Relaxed structures from a DFT study of a Si vacancy near the interface of pseudomorphic Si0.5Ge0.5 on Si(001)

They can include metastable forms and reference structures, such as a clean host or a free molecule. Learned potentials proposed many of the starting structures, and made any amorphous part.

A periodic cell (Ge60Si179, charge +1, net moment 1 μB), relaxed in HSE06:
239
Lattice="12.174 0 0 0 12.174 0 0 0 33.1968" pbc="T T T"
Ge 7.906 0.583 0.675
Si 11.592 1.803 0.667
Si 3.042 3.006 0.722
Si 6.663 4.242 0.65
Ge 10.335 5.46 0.659
Ge 1.829 6.657 0.712
Si 5.458 7.954 0.679
Ge 9.108 9.151 0.693
Ge 0.625 10.298 0.698
Si 4.266 11.557 0.717
Ge 6.068 6.092 2.036
Ge 0.024 0.011 2.11
Si 3.653 1.195 2.104
Ge 7.247 2.441 2.098
Ge 10.994 3.616 2.091
Si 2.412 4.801 2.105
Ge 9.781 7.307 2.124
Si 1.226 8.485 2.122
Si 4.891 9.752 2.09
Si 8.475 10.953 2.118
Si 1.865 0.609 3.51
Si 5.441 1.782 3.511
Ge 9.123 3.035 3.516
Si 0.623 4.25 3.514
Ge 4.226 5.467 3.493
Ge 7.89 6.72 3.518
Si 11.633 7.872 3.514
Ge 3.055 9.145 3.506
Si 6.678 10.358 3.504
Ge 10.313 11.55 3.504
Ge 1.223 2.424 4.94
Ge 4.861 3.613 4.939
Si 0.023 6.059 4.883
Si 3.646 7.3 4.897
Si 7.281 8.559 4.888
Ge 10.992 9.695 4.904
Si 2.467 11.003 4.902
Si 6.079 12.167 4.895
Ge 9.721 1.207 4.99
Ge 8.494 4.868 4.961
Si 7.843 0.616 6.326
Ge 10.393 5.477 6.345
Ge 1.842 6.66 6.31
Ge 5.471 7.904 6.288
Ge 9.117 9.088 6.319
Ge 0.644 10.422 6.333
Si 4.265 11.599 6.275
Si 11.574 1.814 6.374
Si 3.035 3.056 6.364
Si 6.683 4.218 6.353
Ge 3.658 1.218 7.746
Si 7.26 2.415 7.717
Si 10.992 3.626 7.725
Si 2.465 4.852 7.747
Ge 1.203 8.526 7.737
Ge 4.852 9.782 7.7
Ge 8.55 10.99 7.722
Si 0.008 0.043 7.787
Ge 6.083 6.053 7.753
Si 9.719 7.28 7.758
Si 5.484 1.872 9.149
Ge 9.127 3.02 9.078
Si 7.922 6.7 9.126
Si 10.381 11.554 9.142
Si 1.819 0.628 9.163
Ge 0.63 4.244 9.159
Si 4.246 5.448 9.152
Ge 11.525 7.91 9.183
Ge 3.035 9.16 9.182
Ge 6.7 10.377 9.153
Si 4.835 3.648 10.54
Ge 8.517 4.877 10.52
Si 2.404 11.01 10.54
Ge 6.112 0.074 10.582
Ge 9.739 1.19 10.555
Si 1.268 2.424 10.577
Si 0.039 6.085 10.564
Ge 3.665 7.27 10.584
Ge 7.319 8.508 10.571
Si 10.916 9.763 10.558
Ge 10.374 5.505 11.949
Ge 0.587 10.38 11.941
Si 7.938 0.633 12.02
Ge 11.604 1.819 11.977
Si 3.054 3.061 11.963
Ge 6.669 4.231 11.96
Si 1.825 6.646 11.97
Si 5.496 7.893 11.974
Si 9.128 9.203 11.969
Ge 4.217 11.618 11.958
Ge 1.223 8.497 13.342
Ge 4.894 9.74 13.346
Si 3.65 1.276 13.361
Si 7.337 2.438 13.39
Ge 10.96 3.671 13.419
Si 2.439 4.86 13.368
Ge 6.063 6.088 13.422
Ge 9.695 7.357 13.371
Si 8.569 11.002 13.373
Si 12.161 12.169 13.397
Ge 1.83 0.636 14.755
Ge 5.482 1.851 14.788
Si 9.1 3.086 14.794
Si 0.643 4.293 14.767
Si 4.214 5.467 14.802
Si 7.913 6.679 14.803
Ge 11.546 7.968 14.81
Ge 3.069 9.091 14.798
Ge 6.741 10.394 14.781
Si 10.365 11.586 14.778
Si 6.088 0.022 16.205
Ge 9.739 1.255 16.187
Ge 1.226 2.491 16.206
Si 4.864 3.693 16.192
Si 8.517 4.885 16.189
Ge 0.019 6.089 16.201
Si 3.659 7.265 16.206
Ge 7.326 8.509 16.208
Si 10.951 9.808 16.199
Ge 2.448 10.967 16.207
Si 7.893 0.625 17.572
Si 11.572 1.883 17.615
Si 3.078 3.083 17.594
Si 6.684 4.295 17.557
Si 10.334 5.477 17.573
Si 1.852 6.72 17.597
Si 5.458 7.91 17.578
Si 9.169 9.158 17.587
Si 0.587 10.378 17.582
Si 4.291 11.589 17.587
Si -0.001 0.033 18.939
Si 3.665 1.242 18.937
Si 7.3 2.465 18.917
Si 9.77 7.315 18.932
Si 1.219 8.55 18.936
Si 4.869 9.747 18.932
Si 8.519 10.978 18.928
Si 10.973 3.712 18.99
Si 2.448 4.902 18.964
Si 6.079 6.108 18.952
Si 1.825 0.642 20.291
Si 5.485 1.85 20.293
Si 9.126 3.062 20.289
Si 4.252 5.508 20.336
Si 7.932 6.71 20.275
Si 11.588 7.928 20.313
Si 3.039 9.16 20.299
Si 6.698 10.357 20.282
Si 10.343 11.597 20.286
Si 0.642 4.353 20.37
Si 6.082 0.009 21.638
Si 9.728 1.235 21.647
Si 8.537 4.889 21.642
Si 7.327 8.532 21.626
Si 10.96 9.762 21.638
Si 1.22 2.468 21.657
Si 4.881 3.672 21.662
Si 3.644 7.359 21.701
Si 2.423 10.977 21.656
Si 0.083 6.221 21.794
Si 7.904 0.613 22.999
Si 11.557 1.845 22.992
Si 3.047 3.071 23.006
Si 6.718 4.269 23.008
Si 10.375 5.483 23.002
Si 5.517 7.921 22.986
Si 9.133 9.158 22.988
Si 0.587 10.379 22.997
Si 4.252 11.576 22.996
Si 1.909 6.908 23.266
Si 12.146 0.009 24.348
Si 9.731 7.311 24.316
Si 4.809 9.707 24.323
Si 3.639 1.226 24.358
Si 7.303 2.432 24.36
Si 10.958 3.657 24.366
Si 2.46 4.904 24.389
Si 6.099 6.089 24.356
Si 8.477 10.95 24.354
Si 2.892 8.902 25.478
Si 1.812 0.574 25.696
Si 5.477 1.803 25.71
Si 9.133 3.03 25.716
Si 0.629 4.227 25.71
Si 4.302 5.43 25.742
Si 7.919 6.686 25.735
Si 6.642 10.318 25.706
Si 10.313 11.569 25.699
Si 11.402 7.841 25.847
Si 2.374 10.81 26.915
Si 3.629 7.27 27.022
Si 9.725 1.206 27.081
Si 1.223 2.399 27.074
Si 4.889 3.607 27.089
Si 8.526 4.849 27.075
Si 0.043 6.041 27.087
Si 7.287 8.51 27.064
Si 10.956 9.772 27.075
Si 6.063 12.142 27.06
Si 4.205 11.477 28.341
Si 7.89 0.585 28.424
Si 11.566 1.806 28.428
Si 3.046 3.014 28.429
Si 6.703 4.232 28.444
Si 10.336 5.466 28.439
Si 1.848 6.68 28.446
Si 5.452 7.892 28.404
Si 9.107 9.104 28.43
Si 0.625 10.327 28.415
Si 3.628 1.149 29.739
Si 7.297 2.401 29.8
Si 10.967 3.63 29.792
Si 2.443 4.842 29.793
Si 6.066 6.065 29.772
Si 9.73 7.29 29.792
Si 1.215 8.509 29.788
Si 4.851 9.712 29.757
Si 8.518 10.949 29.787
Si 0.018 12.157 29.781
Si 5.446 1.782 31.125
Si 9.129 3.019 31.144
Si 7.884 6.681 31.139
Si 11.56 7.904 31.14
Si 3.046 9.114 31.146
Si 6.673 10.327 31.125
Si 10.36 11.552 31.131
Si 1.837 0.581 31.155
Si 0.621 4.237 31.15
Si 4.258 5.458 31.161
Si 9.774 1.202 32.503
Si 1.239 2.414 32.519
Si 4.837 3.611 32.508
Si 8.478 4.839 32.485
Si 0.003 6.074 32.477
Si 3.665 7.3 32.51
Si 7.269 8.509 32.494
Si 10.953 9.732 32.489
Si 2.472 10.938 32.519
Si 6.052 12.143 32.495

A periodic cell (Ge60Si179, net moment 2 μB), relaxed in HSE06:
239
Lattice="12.174 0 0 0 12.174 0 0 0 33.1968" pbc="T T T"
Si 6.652 4.234 0.642
Ge 10.326 5.454 0.649
Ge 7.896 0.572 0.671
Si 11.584 1.797 0.661
Si 3.033 2.999 0.716
Ge 1.82 6.651 0.704
Si 5.448 7.949 0.673
Ge 9.099 9.146 0.683
Ge 0.616 10.292 0.69
Si 4.254 11.552 0.714
Ge 6.06 6.087 2.03
Ge 0.019 0.005 2.104
Si 3.645 1.19 2.101
Ge 7.241 2.434 2.092
Ge 10.988 3.612 2.083
Si 2.405 4.797 2.098
Ge 9.775 7.303 2.115
Si 1.219 8.48 2.116
Si 4.884 9.747 2.086
Si 8.467 10.945 2.115
Si 1.858 0.605 3.508
Si 5.436 1.778 3.507
Ge 9.118 3.031 3.509
Si 0.617 4.247 3.509
Ge 4.219 5.463 3.489
Ge 7.885 6.715 3.511
Si 11.626 7.868 3.509
Ge 3.048 9.14 3.502
Si 6.671 10.352 3.502
Ge 10.307 11.546 3.499
Ge 1.219 2.422 4.938
Ge 4.858 3.61 4.936
Si 0.019 6.056 4.879
Si 3.642 7.297 4.893
Si 7.277 8.554 4.885
Ge 10.988 9.693 4.899
Si 2.463 11 4.9
Si 6.075 12.164 4.893
Ge 9.718 1.204 4.986
Ge 8.491 4.865 4.956
Si 7.841 0.615 6.324
Ge 10.39 5.475 6.342
Ge 1.839 6.658 6.308
Ge 5.468 7.901 6.286
Ge 9.114 9.086 6.316
Ge 0.64 10.42 6.331
Si 4.262 11.597 6.273
Si 11.571 1.813 6.372
Si 3.032 3.055 6.362
Si 6.681 4.216 6.35
Ge 3.657 1.217 7.745
Si 7.26 2.414 7.715
Si 10.992 3.626 7.723
Si 2.465 4.851 7.747
Ge 1.203 8.526 7.736
Ge 4.852 9.781 7.699
Ge 8.55 10.989 7.72
Si 0.007 0.042 7.786
Ge 6.084 6.052 7.752
Si 9.719 7.279 7.756
Si 5.485 1.873 9.149
Ge 9.127 3.02 9.078
Si 7.923 6.701 9.127
Si 10.381 11.555 9.142
Si 1.819 0.628 9.164
Ge 0.63 4.244 9.159
Si 4.246 5.448 9.153
Ge 11.525 7.91 9.183
Ge 3.035 9.16 9.182
Ge 6.7 10.378 9.153
Si 4.838 3.65 10.541
Ge 8.52 4.879 10.521
Si 2.407 11.011 10.542
Ge 6.114 0.075 10.584
Ge 9.741 1.192 10.557
Si 1.271 2.425 10.578
Si 0.042 6.086 10.565
Ge 3.668 7.272 10.585
Ge 7.323 8.51 10.572
Si 10.919 9.765 10.559
Ge 0.59 10.382 11.944
Si 7.942 0.636 12.023
Ge 11.608 1.822 11.98
Si 3.058 3.063 11.965
Ge 6.672 4.234 11.963
Ge 10.377 5.508 11.952
Si 1.828 6.649 11.972
Si 5.5 7.897 11.976
Si 9.132 9.206 11.972
Ge 4.22 11.62 11.961
Ge 1.229 8.501 13.346
Si 3.655 1.28 13.365
Si 7.342 2.442 13.393
Ge 10.966 3.675 13.423
Si 2.445 4.864 13.37
Ge 6.07 6.094 13.424
Ge 9.703 7.361 13.374
Ge 4.901 9.744 13.351
Si 8.576 11.006 13.377
Si 12.167 12.172 13.401
Ge 1.836 0.642 14.761
Ge 5.488 1.857 14.793
Si 9.107 3.091 14.799
Si 0.649 4.298 14.771
Si 4.221 5.473 14.804
Si 7.921 6.684 14.807
Ge 11.553 7.972 14.816
Ge 3.075 9.095 14.804
Ge 6.749 10.399 14.786
Si 10.371 11.593 14.785
Si 6.098 0.029 16.21
Ge 9.749 1.264 16.196
Ge 1.234 2.498 16.213
Si 4.873 3.702 16.195
Si 8.527 4.891 16.194
Ge 0.029 6.094 16.208
Si 3.668 7.27 16.212
Ge 7.337 8.514 16.214
Si 10.96 9.814 16.206
Ge 2.458 10.973 16.214
Si 7.903 0.632 17.581
Si 11.581 1.895 17.628
Si 3.087 3.097 17.597
Si 6.694 4.303 17.561
Si 10.344 5.484 17.581
Si 1.861 6.727 17.605
Si 5.469 7.915 17.582
Si 9.181 9.163 17.595
Si 0.596 10.385 17.59
Si 4.303 11.596 17.591
Si 0.009 0.042 18.946
Si 3.679 1.256 18.934
Si 7.312 2.474 18.925
Si 9.785 7.321 18.942
Si 1.23 8.558 18.946
Si 4.883 9.753 18.936
Si 8.533 10.985 18.937
Si 10.989 3.728 19.008
Si 2.457 4.911 18.976
Si 6.091 6.114 18.958
Si 1.841 0.663 20.285
Si 5.495 1.86 20.299
Si 9.137 3.073 20.299
Si 4.263 5.519 20.343
Si 7.945 6.715 20.281
Si 11.602 7.936 20.328
Si 3.057 9.168 20.302
Si 6.713 10.36 20.29
Si 10.356 11.599 20.299
Si 0.653 4.383 20.4
Si 6.095 0.017 21.642
Si 7.353 8.537 21.635
Si 2.442 11.002 21.639
Si 9.738 1.241 21.652
Si 1.228 2.48 21.663
Si 4.888 3.68 21.669
Si 8.554 4.9 21.656
Si 3.658 7.365 21.709
Si 10.977 9.767 21.655
Si 0.108 6.256 21.84
Si 7.915 0.613 23.004
Si 11.565 1.847 23.001
Si 3.048 3.092 23.017
Si 6.725 4.277 23.015
Si 10.382 5.511 23.027
Si 5.539 7.925 22.982
Si 9.158 9.14 23.009
Si 0.629 10.389 22.982
Si 4.265 11.584 22.995
Si 1.949 6.992 23.323
Si 12.149 0 24.347
Si 4.816 9.705 24.319
Si 3.638 1.233 24.357
Si 7.307 2.433 24.363
Si 10.962 3.663 24.37
Si 2.447 4.928 24.397
Si 6.092 6.09 24.367
Si 9.747 7.314 24.377
Si 8.49 10.945 24.355
Si 2.865 8.857 25.389
Si 1.81 0.569 25.693
Si 5.477 1.8 25.71
Si 9.134 3.03 25.72
Si 0.62 4.246 25.725
Si 4.293 5.423 25.743
Si 7.917 6.683 25.727
Si 11.56 7.879 25.744
Si 6.648 10.31 25.701
Si 10.325 11.544 25.71
Si 2.354 10.773 26.876
Si 3.605 7.269 27.003
Si 9.723 1.193 27.073
Si 1.214 2.398 27.067
Si 4.882 3.601 27.09
Si 8.517 4.849 27.08
Si 12.163 6.058 27.087
Si 7.279 8.501 27.067
Si 10.934 9.713 27.063
Si 6.058 12.132 27.054
Si 4.185 11.455 28.313
Si 7.884 0.576 28.42
Si 11.558 1.799 28.426
Si 3.035 3.006 28.425
Si 6.696 4.226 28.442
Si 10.334 5.449 28.444
Si 1.821 6.667 28.423
Si 5.431 7.889 28.385
Si 9.102 9.109 28.426
Si 0.601 10.309 28.387
Si 3.615 1.131 29.722
Si 4.838 9.704 29.747
Si 7.288 2.392 29.795
Si 10.947 3.618 29.795
Si 2.431 4.84 29.782
Si 6.048 6.063 29.762
Si 9.713 7.282 29.784
Si 1.205 8.501 29.77
Si 8.502 10.938 29.786
Si 0.012 12.141 29.764
Si 1.825 0.571 31.144
Si 5.432 1.769 31.113
Si 9.118 3.003 31.147
Si 0.61 4.228 31.141
Si 7.871 6.677 31.13
Si 11.549 7.896 31.126
Si 3.032 9.107 31.134
Si 6.657 10.324 31.12
Si 10.351 11.544 31.12
Si 4.246 5.451 31.152
Si 9.764 1.19 32.501
Si 1.231 2.406 32.51
Si 4.826 3.602 32.498
Si 8.465 4.832 32.477
Si 12.168 6.069 32.467
Si 3.655 7.295 32.502
Si 7.257 8.503 32.487
Si 10.945 9.724 32.479
Si 2.463 10.931 32.511
Si 6.038 12.136 32.491

A periodic cell (Ge60Si179, charge -1, net moment 1 μB), relaxed in HSE06:
239
Lattice="12.174 0 0 0 12.174 0 0 0 33.1968" pbc="T T T"
Si 6.649 4.237 0.629
Ge 10.327 5.458 0.639
Ge 7.899 0.579 0.655
Si 11.585 1.8 0.651
Si 3.03 3.002 0.706
Ge 1.818 6.654 0.695
Si 5.448 7.951 0.661
Ge 9.099 9.15 0.671
Ge 0.615 10.294 0.68
Si 4.252 11.555 0.705
Ge 6.058 6.088 2.019
Ge 0.019 0.008 2.096
Si 3.643 1.193 2.094
Ge 7.239 2.437 2.081
Ge 10.988 3.616 2.075
Si 2.403 4.799 2.091
Ge 9.774 7.307 2.106
Si 1.218 8.483 2.109
Si 4.883 9.749 2.078
Si 8.467 10.95 2.103
Si 1.857 0.607 3.503
Si 5.435 1.78 3.5
Ge 9.116 3.033 3.502
Si 0.616 4.249 3.504
Ge 4.219 5.465 3.482
Ge 7.883 6.718 3.503
Si 11.625 7.87 3.503
Ge 3.048 9.142 3.496
Si 6.671 10.356 3.494
Ge 10.306 11.549 3.492
Ge 1.217 2.423 4.935
Ge 4.857 3.612 4.932
Si 0.018 6.059 4.876
Si 3.641 7.299 4.89
Si 7.277 8.556 4.88
Ge 10.987 9.695 4.896
Si 2.463 11.001 4.897
Si 6.074 12.166 4.888
Ge 9.716 1.207 4.982
Ge 8.489 4.867 4.952
Si 7.84 0.616 6.322
Si 6.68 4.217 6.349
Ge 10.388 5.476 6.341
Ge 1.838 6.659 6.306
Ge 5.468 7.903 6.284
Ge 9.113 9.087 6.314
Ge 0.639 10.422 6.329
Si 4.262 11.598 6.272
Si 11.569 1.814 6.371
Si 3.032 3.056 6.361
Ge 3.657 1.218 7.746
Si 7.259 2.416 7.716
Si 10.99 3.627 7.725
Si 2.463 4.852 7.748
Ge 1.201 8.527 7.737
Ge 4.851 9.782 7.7
Ge 8.548 10.99 7.721
Si 0.006 0.043 7.787
Ge 6.082 6.054 7.753
Si 9.717 7.281 7.757
Ge 9.126 3.021 9.082
Si 7.922 6.702 9.13
Si 10.379 11.555 9.146
Si 1.818 0.628 9.167
Si 5.484 1.873 9.152
Ge 0.628 4.244 9.162
Si 4.245 5.448 9.156
Ge 11.523 7.911 9.186
Ge 3.034 9.161 9.185
Ge 6.699 10.377 9.158
Si 4.838 3.65 10.546
Ge 8.519 4.879 10.527
Si 2.406 11.011 10.547
Ge 6.113 0.075 10.591
Ge 9.74 1.192 10.563
Si 1.27 2.425 10.583
Si 0.04 6.086 10.571
Ge 3.667 7.272 10.591
Ge 7.321 8.51 10.579
Si 10.917 9.765 10.564
Si 7.94 0.636 12.032
Ge 11.607 1.821 11.986
Si 3.057 3.062 11.972
Ge 6.671 4.234 11.973
Ge 10.375 5.508 11.961
Si 1.826 6.648 11.979
Si 5.498 7.895 11.987
Si 9.131 9.207 11.98
Ge 0.588 10.381 11.951
Ge 4.218 11.618 11.97
Si 3.652 1.278 13.374
Si 7.341 2.441 13.405
Ge 10.966 3.674 13.432
Si 2.443 4.862 13.379
Ge 6.067 6.091 13.438
Ge 9.7 7.361 13.386
Ge 1.227 8.499 13.356
Ge 4.9 9.742 13.363
Si 8.575 11.007 13.389
Si 12.166 12.171 13.41
Ge 1.834 0.639 14.772
Ge 5.484 1.854 14.805
Si 9.109 3.089 14.81
Si 0.649 4.296 14.783
Si 4.216 5.468 14.82
Si 7.919 6.684 14.822
Ge 11.552 7.971 14.829
Ge 3.072 9.094 14.817
Ge 6.748 10.397 14.802
Si 10.372 11.593 14.798
Si 6.094 0.027 16.226
Ge 9.752 1.265 16.213
Ge 1.232 2.495 16.227
Si 4.865 3.694 16.214
Si 8.531 4.89 16.206
Ge 0.03 6.093 16.221
Si 3.664 7.268 16.226
Ge 7.334 8.513 16.234
Si 10.96 9.813 16.22
Ge 2.452 10.971 16.229
Si 7.903 0.628 17.593
Si 11.584 1.895 17.65
Si 3.079 3.082 17.623
Si 6.695 4.298 17.567
Si 10.347 5.485 17.599
Si 1.86 6.727 17.623
Si 5.461 7.916 17.601
Si 9.183 9.161 17.613
Si 0.593 10.381 17.61
Si 4.297 11.593 17.608
Si 7.31 2.472 18.935
Si 0.005 0.039 18.968
Si 3.659 1.235 18.969
Si 10.997 3.734 19.03
Si 2.455 4.906 18.991
Si 6.096 6.108 18.963
Si 9.799 7.323 18.965
Si 1.229 8.555 18.971
Si 4.864 9.753 18.959
Si 8.533 10.984 18.953
Si 1.828 0.617 20.34
Si 5.493 1.85 20.306
Si 9.136 3.078 20.31
Si 4.272 5.51 20.346
Si 7.95 6.714 20.286
Si 3.043 9.17 20.343
Si 6.705 10.358 20.296
Si 10.354 11.592 20.321
Si 0.658 4.398 20.433
Si 11.605 7.95 20.368
Si 7.356 8.538 21.634
Si 6.077 0.007 21.653
Si 9.73 1.244 21.659
Si 1.222 2.472 21.672
Si 4.892 3.671 21.674
Si 8.566 4.908 21.668
Si 3.673 7.347 21.712
Si 10.998 9.791 21.701
Si 2.353 10.941 21.74
Si 0.14 6.283 21.889
Si 7.905 0.609 23.008
Si 11.556 1.848 23.011
Si 3.053 3.07 23.021
Si 6.731 4.277 23.017
Si 10.39 5.537 23.045
Si 5.551 7.918 22.977
Si 9.153 9.142 23.003
Si 4.24 11.555 22.998
Si 0.598 10.197 23.192
Si 2.019 7.011 23.384
Si 4.824 9.687 24.322
Si 12.133 12.154 24.321
Si 3.635 1.211 24.359
Si 7.307 2.433 24.365
Si 10.966 3.675 24.369
Si 2.469 4.907 24.391
Si 6.102 6.09 24.369
Si 9.765 7.348 24.399
Si 8.491 10.946 24.357
Si 2.855 8.782 25.315
Si 11.686 8.028 25.567
Si 1.789 0.559 25.678
Si 5.475 1.792 25.706
Si 9.135 3.042 25.717
Si 0.624 4.273 25.72
Si 4.306 5.41 25.745
Si 7.926 6.696 25.72
Si 6.65 10.307 25.697
Si 10.321 11.562 25.713
Si 2.342 10.735 26.825
Si 1.209 2.404 27.05
Si 12.163 6.158 26.993
Si 3.617 7.265 26.992
Si 10.922 9.702 27.03
Si 6.053 12.125 27.049
Si 9.715 1.205 27.071
Si 4.891 3.592 27.09
Si 8.522 4.863 27.073
Si 7.279 8.503 27.067
Si 4.165 11.441 28.283
Si 7.878 0.581 28.415
Si 11.557 1.808 28.415
Si 3.031 3.006 28.413
Si 6.703 4.229 28.437
Si 10.366 5.486 28.393
Si 1.811 6.673 28.387
Si 5.431 7.887 28.379
Si 9.106 9.117 28.413
Si 0.591 10.308 28.354
Si 3.611 1.124 29.702
Si 1.205 8.506 29.747
Si 4.833 9.707 29.733
Si 0.013 12.14 29.742
Si 7.288 2.396 29.791
Si 10.953 3.646 29.762
Si 2.422 4.85 29.758
Si 6.05 6.066 29.756
Si 9.716 7.288 29.765
Si 8.501 10.94 29.776
Si 1.822 0.572 31.13
Si 5.426 1.77 31.1
Si 9.127 3.017 31.126
Si 0.61 4.234 31.126
Si 4.238 5.455 31.136
Si 7.877 6.679 31.117
Si 11.551 7.901 31.109
Si 3.027 9.109 31.119
Si 6.653 10.329 31.107
Si 10.354 11.549 31.105
Si 9.77 1.199 32.482
Si 1.23 2.41 32.495
Si 4.82 3.605 32.483
Si 8.466 4.836 32.467
Si 12.168 6.074 32.454
Si 3.652 7.298 32.49
Si 7.256 8.507 32.474
Si 10.947 9.728 32.465
Si 2.462 10.933 32.499
Si 6.036 12.139 32.481
